Simulation summary

We ran r²SCAN+rVV10 on GeSb4Se4 [P-3m1, #164] and found that its volume is 27 Å3/atom.